Within DFT-r2SCAN, RhHgPb4 (I422, No. 97) is found to have an average DOS within approximately ±0.2 eV of the Fermi level of 0.554 states/eV per atom.

CrMoCN (P-6m2, No. 187) (at 4 GPa) was studied in DFT (LDA), where its average DOS within approximately ±0.2 eV of the Fermi level equals 0.370 states/eV per atom.

B2 NiMn (Pm-3m) was studied in WC, where its average DOS within approximately ±0.2 eV of the Fermi level equals 0.783 states/eV per atom, its avg. Fermi velocity vF equals 3.431 10⁵ m/s, its spin polarization near the Fermi level equals -63.59 % and its maximum spin magnetic moment on a single atom equals 3.377 μ_B.

NbCu (R-3m, No. 166) was studied in LDA+SOC, where its average DOS within approximately ±0.2 eV of the Fermi level equals 0.899 states/eV per atom.

WGeSi (I4mm, No. 107) (+2.25% isotropic strain within the (100) plane) was studied in LAK, where its average DOS within approximately ±0.2 eV of the Fermi level equals 0.135 states/eV per atom.

cubic cobalt(II) oxide (Fm-3m, No. 225) (in the unit cell of FeO) was studied in DFT-r2SCAN, where its average DOS within approximately ±0.2 eV of the Fermi level equals 1.889 states/eV per atom, its avg. Fermi velocity vF equals 0.851 10⁵ m/s, its spin polarization near the Fermi level equals -99.95 % and its maximum spin magnetic moment on a single atom equals 2.645 μ_B. When unstrained CoO (Fm-3m) is measured, the ordered moment is 3.8 μB (for Co, bulk).

Within DFT-PBEsol, Ni (nickel) (Fm-3m, No. 225) is found to have an average DOS within approximately ±0.2 eV of the Fermi level of 1.630 states/eV per atom, an avg. Fermi velocity vF of 2.920 10⁵ m/s, a spin polarization near the Fermi level of -79.28 %, a Hill-averaged shear modulus GH of 111.0 GPa, a Young's modulus E in the Hill approximation of 286.4 GPa and a second-order elastic constant C11 of 318.5 GPa. Experiment gives it a shear modulus of 76 GPa (typical value), a Young's modulus of 210 GPa (fcc) and a C11 of 246.5 GPa (single crystal, 293 K, adiabatic).

Within DFT-PBE, TiMo3N4 (P-3m1, No. 164) is found to have an average DOS within approximately ±0.2 eV of the Fermi level of 0.401 states/eV per atom.

Within DFT-PBEsol, Cs2AuAgCl6 (Fm-3m, No. 225) is found to have an average DOS within approximately ±0.2 eV of the Fermi level of 0.229 states/eV per atom.

Within DFT-r2SCAN, PtZn (R-3m, No. 166) is found to have an average DOS within approximately ±0.2 eV of the Fermi level of 0.461 states/eV per atom and an avg. Fermi velocity vF of 7.557 10⁵ m/s.

Within MS2, SrCo2As2 (I4/mmm, No. 139) is found to have an average DOS within approximately ±0.2 eV of the Fermi level of 0.532 states/eV per atom, a spin polarization near the Fermi level of 21.65 % and a maximum spin magnetic moment on a single atom of 0.653 μ_B.

HgY (Pm-3m, No. 221) (in the unit cell of MgY) was studied in DFT-PBE, where its average DOS within approximately ±0.2 eV of the Fermi level equals 1.054 states/eV per atom, its avg. Fermi velocity vF equals 3.617 10⁵ m/s, its Hill-averaged shear modulus GH equals 23.85 GPa, its Young's modulus E in the Hill approximation equals 61.65 GPa, its second-order elastic constant C11 equals 73.76 GPa and its second-order elastic constant C12 equals 37.51 GPa.

SrCaAl2O6 (P4/mmm, No. 123) was studied in DFT-PBE, where its average DOS within approximately ±0.2 eV of the Fermi level equals 0.641 states/eV per atom.

Within DFT-PBEsol, MgTaSc2 (Pmm2) (at 8 GPa) (remark: doubtful: the average over energy may be far from the value at the Fermi level itself, and can even change the other way) is found to have an average DOS within approximately ±0.2 eV of the Fermi level of 1.171 states/eV per atom.

Hf2SSe2Te (Cm) was studied in DFT (LDA) (remark: doubtful), where its average DOS within approximately ±0.2 eV of the Fermi level equals 0.104 states/eV per atom.

Within DFT-PBEsol, NbCo2Pt (P4/mmm) (-1% uniaxial strain along [110]) is found to have an average DOS within approximately ±0.2 eV of the Fermi level of 0.541 states/eV per atom, an avg. Fermi velocity vF of 3.054 10⁵ m/s, a spin polarization near the Fermi level of -32.77 %, a maximum spin magnetic moment on a single atom of 0.452 μ_B, a total energy per atom referenced to zero strain of 1.686 meV per atom and a uniaxial stress σ (positive in tension) of -4.087 GPa.